Calculated properties

1. Sr2RuSnO6 in I4/m, -0.8% uniaxial strain along [001]: DFT-PBE density of states N(E) averaged over approximately EF ± 0.2 eV 0.388 states/eV per atom, spin polarization around the Fermi energy -99.71 %, highest spin magnetic moment among all atomic sites 1.413 μB, ΔE vs. the undeformed cell 0.429 meV/atom, uniaxial stress (tension positive) -1.758 GPa